First-principles data

r²SCAN+U predicts that nickel fluoride (Ni$_2$F$_5$) (space group #2) has a volume per atom of 10.8 A^3/atom.
r²SCAN+U+rVV10 predicts that KMoOCl$_4$ (space group #75) has a calculated bandgap energy of 2.03 eV.